First-principles data

At the r2SCAN+rVV10 level, Hg2C2S3I4 [P21/c] shows a mean net atomic charge of Hg from Bader analysis of 0.47 e, a mean net atomic charge of C from Bader analysis of -0.51 e, a mean net atomic charge of S from Bader analysis of 0.37 e and a mean net atomic charge of I from Bader analysis of -0.26 e.

At the r2SCAN level, TlBi(SO4)2 [R-3] shows a mean net atomic charge of Tl from Bader analysis of 0.89 e, a mean net atomic charge of Bi from Bader analysis of 2.20 e, a mean net atomic charge of S from Bader analysis of 4.06 e and a mean net atomic charge of O from Bader analysis of -1.40 e.